First-principles data

Calculations on GeSn2S2Se4 (P3m1, #156) with r2SCAN+rVV10 yield a density ρ of 5.275 g/cm³, an average nearest-neighbor distance of 2.616 Å, a cell length a of 3.696 Å and an average distance from the Ge site to its 6 nearest neighbors of 2.589 Å.

With DFT-r2SCAN, we obtain for AuAg5O4 (C2/m, #12) a density ρ of 8.037 g/cm³, an average nearest-neighbor distance of 2.019 Å, a cell length a of 9.467 Å, a unit cell dimension b of 6.429 Å, a unit cell dimension c of 6.154 Å and an angle β between the conventional lattice vectors a and c of 118.0 deg.